formula; symmetry; system; functional; remark; result
InAsS3; -; Ti substituting for As in a sheet, 1 in 4; PBEsol+SOC; -; "M_tot per cell 1 Bohr magnetons; maximum atom-resolved spin moment 0.627 Bohr magnetons; largest magnitude of the atomic orbital moment μL 0.016 Bohr magnetons"
SnPt3S4Se4; P3m1; neutral Sn vacancy, 48-atom cell; DFT (PBEsol); -; "computed largest energy gap near the Fermi level 0.246 eV; computed E_gap (HOMO-LUMO) 0.000 eV"
BaCa2Mg2Sn2; R-3m; Pb substituting for Mg, 1 in 8; PET-OMAD-S (machine-learned potential); -; energy of substitution 0.02 eV
Zn3SSeTe(100) surface; Imm2; film thickness 8.1 Å; r2SCAN meta-GGA; -; electron affinity (EA) 3.53 eV
MgNi9Sb2; P4/mmm; neutral Ni-on-Mg antisite, 48-atom cell, from the pure elements; r2SCAN meta-GGA; doubtful; formation enthalpy 0.74 eV
Bi2VTi4; I4/mcm; -; DFT (PBEsol); -; volume 19.7 Å3/atom
HfNiSi; F-43m; -; DFT (PBEsol); -; highest zone-center phonon frequency of the computed cell 347.5 cm-1
ilmenite-type ZnGeO3; R-3; Cr substituting for Zn, 1 in 8; WC; doubtful; computed largest energy gap near the Fermi level 1.702 eV
Au3LaAs2; P-1; -; DFT (PBEsol); -; "cell length a 4.408 Å; cell length b 7.782 Å; c-axis lattice parameter 8.347 Å; D_calc 11.69 g cm⁻³; average nearest-neighbor distance 2.619 Å; shortest interatomic distance d_min 2.508 Å"
BiSc5Te4; C2/m; -; HSEsol; -; DOS within ~0.4 eV of EF 0.522 states/eV per atom
Tl2PdBr2Cl4(101) surface; I4/mmm; film thickness 11.3 Å; HSE06 hybrid DFT; -; "average nearest-neighbor distance 2.574 Å; geometric slab thickness excluding atomic radii 8.950 Å; shortest interatomic distance d_min 2.307 Å"
Cd3S2Se; Fdd2; -; SevenNet-l3i5 (machine-learned potential); -; volume 27.4 Å3/atom
MoTaN; P4/nmm; selenium incorporated on the nitrogen sublattice, site fraction 1/8; HSE06 hybrid DFT; -; DOS within ~0.4 eV of EF 0.214 states/eV per atom
HfZrSSe3; -; neutral Se vacancy (site 1 of 3) in a sheet, 48-atom cell; DFT (PBEsol); -; E_vac − EF 5.01 eV
Sr2Zr3O8; C2/m; (110) surface, 11.2 Å film; r²SCAN+D3(BJ); -; electron affinity (EA) 1.49 eV
Co2TeO3Cl2; -; sheet; r2SCAN meta-GGA; -; ionization energy 6.66 eV